Calculated properties

| compound | symmetry | case | method | harmonic wavenumber for a supercell of 64 lattice sites with single-k-point sampling [cm^-1] |
|---|---|---|---|---|
| diamond cubic Si | Fd-3m | Sn on Si's site next to interstitial C, charge 0, Cs symmetry, local vibrational mode: the 2nd highest of 3 | RPBE at r2SCAN's lattice | 851 |